compound  symmetry  case  theory  strain energy per atom [meV/atom]  direction-averaged in-plane stress σip (positive for tension) [GPa]
ordered Ga₀.₄Al₀.₆P₀.₂Sb₀.₈  R3m  (0001)-plane biaxial strain: -1%  PET-OMat-S (machine-learned potential)  2.127  -1.211
Ag3 Li1 O2  Ibam  +2% biaxial strain in (001), no Poisson relaxation  SevenNet-l3i5+D3(BJ) (machine-learned potential)  5.638  3.075